DFT results

compound, symmetry, case, functional, remark, principal ¹⁹⁹Hg hyperfine value (smallest in size) [MHz], principal ¹⁹⁹Hg hyperfine value (middle in size) [MHz], principal ¹⁹⁹Hg hyperfine value (largest in size) [MHz]
magnesia, -, "Mg-site Hg (Hg_{Mg}), charge -1, spin 1/2, about Oh symmetry, nucleus: Hg with 6 O at 2.36 Å, part of the defect and with the most spin", DFT-HSE06, the isotropic part lacks core polarization, 25292, 25292, 25292
β-Si3N4, P63/m, "Hg on Si's site, charge +1, spin 3/2, about C1 symmetry, nucleus: Hg with 4 N at 2.04 to 2.15 Å, part of the defect, 2.13 Å from the atom with the most spin", DFT-HSE06, the ground state is unsure; the isotropic part lacks core polarization, -444, -485, -513